DFT results

LDA gives monoclinic HfO₂, space group P21/c, doped with barium (3.12% of cation sites) and containing 1.56% compensating oxygen vacancies (in-plane lattice fixed to the polar phase's (001) plane at +3% biaxial strain, most stable orientation of this phase, one Hf₃₁BaO₆₃ special quasirandom structure) (remark: not checked against measurements) an energy difference from the polar Pca2_1 film, E − E_film(Pca2_1) of -96.6 meV per formula unit. GGA-PBEsol gives monoclinic ZrO₂, space group P21/c, doped with scandium (6.25% of cation sites) and containing 1.56% compensating oxygen vacancies (in-plane lattice fixed to the polar phase's (111) plane at +3% biaxial strain, most stable orientation of this phase, one Zr₃₀Sc₂O₆₃ special quasirandom structure) (remark: not checked against measurements; the polar phase is strongly distorted) an energy difference from the polar Pca2_1 film, E − E_film(Pca2_1) of -43.4 meV per formula unit. HSE06 on r2SCAN+rVV10 geometries gives tetragonal P42/nmc HfO₂ with Ca substituting 3.12% of the cation sites and charge-compensating vacancies on 1.56% of the O sites (in-plane lattice fixed to the polar phase's (111) plane at -2% biaxial strain, most stable orientation of this phase, one Hf₃₁CaO₆₃ special quasirandom structure) (remark: the same calculation in r2SCAN+rVV10 missed its lab check; the tetragonal cell is distorted, and is tetragonal only on average) an energy difference from the polar Pca2_1 film, E − E_film(Pca2_1) of 2.8 meV per formula unit. HSE06 on r2SCAN+rVV10 geometries predicts that polar orthorhombic (Pca21) HfO2 with Mg on 3.12% of the cation sites and compensating vacancies on 1.56% of the O sites (clamped to the polar phase's (001) plane at +1% biaxial strain, in its own lowest orientation, one quasi-random Hf31MgO63 cell) (remark: not checked against measurements) has an energy difference from the polar Pca2_1 film, E − E_film(Pca2_1) of -2.8 meV per formula unit. r2SCAN+rVV10 gives t-phase Hf₀.₅Zr₀.₅O₂ (space group P42/nmc) (in-plane lattice fixed to the polar phase's (001) plane at -3% biaxial strain, most stable orientation of this phase, one Hf₁₆Zr₁₆O₆₄ special quasirandom structure) (remark: this method missed its lab check) an energy difference from the polar Pca2_1 film, E − E_film(Pca2_1) of 16.8 meV per formula unit. GGA-PBEsol predicts that La-doped polar orthorhombic Hf₀.₅Zr₀.₅O₂ (Pca2₁) with La on 6.25% of cation sites and charge-compensating vacancies on 1.56% of O sites (in-plane lattice fixed to the polar phase's (111) plane at -2% biaxial strain, most stable orientation of this phase, one Hf₁₅Zr₁₅La₂O₆₃ special quasirandom structure) (remark: not checked against measurements) has an energy difference from the polar Pca2_1 film, E − E_film(Pca2_1) of 0.0 meV per formula unit. LDA gives polar o-ZrO₂ with 6.25% of the cations replaced by Ce (in-plane lattice fixed to the polar phase's (111) plane at -3% biaxial strain, most stable orientation of this phase, one Zr₃₀Ce₂O₆₄ special quasirandom structure) (remark: not checked against measurements) an energy difference from the polar Pca2_1 film, E − E_film(Pca2_1) of -0.5 meV per formula unit. GGA-PBEsol gives Si-doped tetragonal ZrO₂ (P42/nmc) with 6.25% of the cation sites substituted (in-plane lattice fixed to the polar phase's (111) plane at +1% biaxial strain, most stable orientation of this phase, one Zr₃₀Si₂O₆₄ special quasirandom structure) (remark: the same calculation in r2SCAN+rVV10 missed its lab check; the polar phase is strongly distorted; the tetragonal cell is distorted, and is tetragonal only on average) an energy difference from the polar Pca2_1 film, E − E_film(Pca2_1) of -28.7 meV per formula unit. HSE06 on r2SCAN+rVV10 geometries gives o-ZrO₂ (Pca2₁, polar) (pinned to the (001) surface mesh of the polar phase at -1% biaxial strain, own lowest-energy film orientation) (remark: not checked against measurements) an energy difference from the polar Pca2_1 film, E − E_film(Pca2_1) of 0.0 meV per formula unit. HSE06 on r2SCAN+rVV10 geometries gives Ce-substituted Pbca Hf₀.₅Zr₀.₅O₂ (antipolar orthorhombic), Ce/(all cations) = 6.25% (in-plane lattice fixed to the polar phase's (111) plane at -1% biaxial strain, most stable orientation of this phase, one Hf₁₅Zr₁₅Ce₂O₆₄ special quasirandom structure) (remark: not checked against measurements) an energy difference from the polar Pca2_1 film, E − E_film(Pca2_1) of -7.7 meV per formula unit. r2SCAN+rVV10 predicts that Ca-doped polar orthorhombic Hf₀.₅Zr₀.₅O₂ (Pca2₁) with Ca on 3.12% of cation sites and charge-compensating vacancies on 1.56% of O sites (in-plane lattice fixed to the polar phase's (111) plane at +1% biaxial strain, most stable orientation of this phase, one Zr₁₆Hf₁₅CaO₆₃ special quasirandom structure) (remark: not checked against measurements) has an energy difference from the polar Pca2_1 film, E − E_film(Pca2_1) of 0.0 meV per formula unit. r²SCAN gives tetragonal P42/nmc ZrO₂ with Y substituting 6.25% of the cation sites and charge-compensating vacancies on 1.56% of the O sites (in-plane lattice fixed to the polar phase's (111) plane at +2% biaxial strain, most stable orientation of this phase, one Zr₃₀Y₂O₆₃ special quasirandom structure) (remark: the same calculation in r2SCAN+rVV10 missed its lab check; the tetragonal cell is distorted, and is tetragonal only on average) an energy difference from the polar Pca2_1 film, E − E_film(Pca2_1) of -7.2 meV per formula unit. HSE06 on r2SCAN+rVV10 geometries gives monoclinic Hf₀.₅Zr₀.₅O₂, space group P21/c, doped with magnesium (3.12% of cation sites) and containing 1.56% compensating oxygen vacancies (in-plane lattice fixed to the polar phase's (001) plane at -2% biaxial strain, most stable orientation of this phase, one Zr₁₆Hf₁₅MgO₆₃ special quasirandom structure) (remark: not checked against measurements) an energy difference from the polar Pca2_1 film, E − E_film(Pca2_1) of -49.1 meV per formula unit. r²SCAN gives Si-substituted Pbca HfO₂ (antipolar orthorhombic), Si/(all cations) = 6.25% (in-plane lattice fixed to the polar phase's (001) plane at 0% biaxial strain, most stable orientation of this phase, one Hf₃₀Si₂O₆₄ special quasirandom structure) (remark: not checked against measurements) an energy difference from the polar Pca2_1 film, E − E_film(Pca2_1) of 39.3 meV per formula unit. r²SCAN predicts that HfO₂ with the antipolar Pbca structure (pinned to the (001) surface mesh of the polar phase at +3% biaxial strain, own lowest-energy film orientation) (remark: not checked against measurements) has an energy difference from the polar Pca2_1 film, E − E_film(Pca2_1) of -20.3 meV per formula unit. GGA-PBEsol gives polar orthorhombic (Pca21) HfO2 with Sr on 3.12% of the cation sites and compensating vacancies on 1.56% of the O sites (clamped to the polar phase's (001) plane at -1% biaxial strain, in its own lowest orientation, one quasi-random Hf31SrO63 cell) (remark: not checked against measurements) an energy difference from the polar Pca2_1 film, E − E_film(Pca2_1) of 0.0 meV per formula unit.